Computed values

Calculations on Ta₂NiS₆ in Cmc2₁ with r2SCAN+rVV10 yield an interlayer slip barrier per unit area of 3.54 meV/Å² and an interlayer slip barrier (harder-to-shear interface if there are two) of 3.54 meV/Å².
With vdW-DF3-opt2, we obtain for bismuth selenide in P321 an interlayer slip barrier per unit area of 0.84 meV/Å² and an interlayer slip barrier (harder-to-shear interface if there are two) of 0.86 meV/Å².
Calculations on BiGeSe₂I in P6₃mc with r2SCAN+D4 yield an interlayer slip barrier per unit area of 1.08 meV/Å².
Calculations on GaAlS3 in P3c1 with r2SCAN+rVV10 yield an interlayer slip barrier per unit area of 0.34 meV/Å².
Calculations on chromium silicon telluride in R-3 with r2SCAN+rVV10 yield an interlayer slip barrier per unit area of 1.59 meV/Å².
Calculations on vanadium disulfide in P-62c with r2SCAN+rVV10 yield an interlayer slip barrier per unit area of 0.13 meV/Å² and an interlayer slip barrier (harder-to-shear interface if there are two) of 0.13 meV/Å².
With r2SCAN+rVV10, we obtain for Mg2Al2S5 in P-3m1 an interlayer slip barrier per unit area of 1.56 meV/Å² and an interlayer slip barrier (harder-to-shear interface if there are two) of 1.56 meV/Å².
Calculations on Si₂S₃Cl₂ in C2/m with optB86b-vdW yield an interlayer slip barrier per unit area of 0.80 meV/Å² and an interlayer slip barrier (harder-to-shear interface if there are two) of 1.18 meV/Å².